Within rev-vdW-DF2, substitutional Cd on the W site in freestanding 2H-WSe2 monolayer (remark: such values missed their lab check) is found to have a transition level above valence band (-1/-2) of 1.83 eV, a transition level below conduction band (-1/-2) of -0.23 eV and a transition level relative to the vacuum level (-1/-2) of -3.48 eV.

Within transition-state theory on HSE06-D3(BJ)//r2SCAN+rVV10, the reaction AsH3(g) → AsH2* + H* (dissociative adsorption) at the two atoms of one dimer (bare Ge and bare Ge) on clean Si0.75Ge0.25(001)-(2×1) surface, pseudomorphically strained to Si (−1.0% strain) (2.36 nm² cell) (remark: r2SCAN+rVV10 missed its lab check on barriers; one random arrangement of the alloy) is found to have a log10 of the rate of crossing the barrier in s⁻¹ (from the gas at 1 Torr, per free site, 400 °C) of 3.5, a log10 of the rate of crossing the barrier in s⁻¹ (from the gas at 1 Torr, per free site, 600 °C) of 3.3, a log10 of the rate of crossing the barrier in s⁻¹ (from the gas at 1 Torr, per free site, 800 °C) of 3.2 and a log10 of the rate of crossing the barrier in s⁻¹ (from the gas at 1 Torr, per free site, 1000 °C) of 3.2.

[Cu(C5H7O2)(H2O)4]+ in water (octahedral, doublet, ligand bound by 2 carbonyl O; ligand, in any protonation state: acetylacetonate) was studied in ωB97M-V/SMD//B3LYP-D4 with no outer waters, where its intrinsic atomic orbital charge on Cu equals 1.41 e, its intrinsic atomic orbital charge on the acetylacetonate ligand equals -0.66 e, its mean intrinsic atomic orbital charge per water ligand equals 0.06 e, its intrinsic atomic orbital charge on the most positive H equals 0.437 e and its spin population on Cu equals 0.75.

Within r2SCAN, an interstitial Ga solute atom in hydrogen-containing amorphous silicon nitride (SiN:H, 20% H) (charge 0, mean over cells' lowest sites) (remark: the glass is a bond-switching model; the guest binds to a flaw of the glass in some cells) is found to have a Bader charge of Ga of 0.91 e and a net spin moment of 1 μB.